First-principles data

crystal; space group; system; theory; result
SnAu₂F₈; P-1; -; r²SCAN+D3(BJ)-ATM; calculated Eg 1.94 eV
MgCd₅STe₅; P3m1; neutral Cd vacancy (VCd) (site 2 of 5), 36-atom cell, from the pure elements; r²SCAN+D3(BJ)-ATM; E_form 2.74 eV